Calculated properties

* 4H-silicon carbide, Sn on the C site (Sn_C), 4H polytype, C(h) site, q = +1, 1 unpaired electron, no phonon-carrier scattering, defect concentration 1×10²⁰ cm⁻³, directionally averaged: r2SCAN + T-matrix and Boltzmann transport (remark: this method missed its lab check on dopants that give free carriers; the defect's scattering is probably a little low; leaves out scattering by the defect's spin or reorientation; rough, as its electronic state depends on the k-points) lattice thermal conductivity (T = 300 K, boundary mean free path Λ_b = 20 nm) 22.1 W/mK, lattice thermal conductivity (T = 300 K, boundary mean free path Λ_b = 100 nm) 41.4 W/mK, lattice thermal conductivity (T = 300 K, boundary mean free path Λ_b = 1000 nm) 61.8 W/mK